First-principles data

We ran r²SCAN shifted to the HSE06 gap with spin–orbit coupling on C$_{12}$H$_{14}$BiBr$_5$N$_2$ in #14 and found that its direct contribution to the absorption coefficient at 589 nm is 12 per μm.
When AuBr$_6$Se$_2$ in #2 is calculated with r²SCAN+rVV10 shifted to the HSE06 gap, the direct contribution to the absorption coefficient at 589 nm is 6.2 per μm.
When C$_{21}$H$_{13}$BF$_2$N$_2$S in #2 is calculated with r²SCAN+rVV10 shifted to the HSE06 gap, the direct contribution to the absorption coefficient at 589 nm is 12 per μm.
We ran r²SCAN shifted to the HSE06 gap on Ba$_2$HfN$_4$Pu in #99 and found that its direct contribution to the absorption coefficient at 589 nm is 14 per μm.
When YAuOSe in Cmme is calculated with r²SCAN shifted to the HSE06 gap, the direct contribution to the absorption coefficient at 589 nm is 11 per μm.
When CeCoF$_6$ in #166 is calculated with r²SCAN+U shifted to the HSE06 gap, the direct contribution to the absorption coefficient at 589 nm is 0.015 per μm and the photovoltaic efficiency limit of a 0.5 μm film from direct optical transitions is 11.9 %.
We ran r²SCAN+U shifted to the HSE06 gap on CaO$_6$SbW in #15 and found that its direct contribution to the absorption coefficient at 589 nm is 4.0 per μm.
When K2AuO2 in I4/mmm is calculated with r²SCAN shifted to the HSE06 gap, the direct contribution to the absorption coefficient at 589 nm is 5.9 per μm.
We ran r²SCAN+rVV10 shifted to the HSE06 gap on AuI$_3$ (gold triiodide) in #2 and found that its direct contribution to the absorption coefficient at 589 nm is 35 per μm.
We ran r²SCAN+U shifted to the HSE06 gap on MgNi$_4$O$_9$ in #13 and found that its direct contribution to the absorption coefficient at 589 nm is 34 per μm.
When KGeWO5 in C2/c is calculated with r²SCAN+U shifted to the HSE06 gap, the direct contribution to the absorption coefficient at 589 nm is 4.5 per μm.
When PoRb$_2$S$_2$Ti in #63 is calculated with r²SCAN+rVV10 shifted to the HSE06 gap, the direct contribution to the absorption coefficient at 589 nm is 8.8 per μm.
When AgBr$_6$Cu in #2 is calculated with r²SCAN+rVV10 shifted to the HSE06 gap, the direct contribution to the absorption coefficient at 589 nm is 12 per μm.
When Cl$_8$RuZn$_2$ in #2 is calculated with r²SCAN+rVV10 shifted to the HSE06 gap, the direct contribution to the absorption coefficient at 589 nm is 12 per μm.
We ran r²SCAN+rVV10 shifted to the HSE06 gap on AgCl$_6$KMg in #5 and found that its direct contribution to the absorption coefficient at 589 nm is 32 per μm.
When KPdSe$_3$U in #63 is calculated with r²SCAN+rVV10 shifted to the HSE06 gap, the direct contribution to the absorption coefficient at 589 nm is 20 per μm.